Simulation summary

Task: estimate the r2SCAN meta-GGA result for an In atom (neighbours O at 2.06, 2.08, 2.19 and 2.27 Å; H at 1.85 Å; nearest metal In at 3.13 Å; 1.85 Å from the defect) at an O vacancy holding two H (charge +2; as one H on metal and a hydroxyl; the missing O was bonded to 2 In and 1 Zn; nearest metals In at 2.0 Å, In at 2.3 Å, Zn at 2.7 Å, Ga at 3.4 Å and Ga at 3.6 Å) in amorphous InGaZnO4 (remark: such values missed their lab check, which had only other elements; a learned potential made the glass; the structure isn't a minimum in HSE06).
Answer: ¹¹⁵In NQCC (C_Q) -164 MHz and η (EFG) 0.47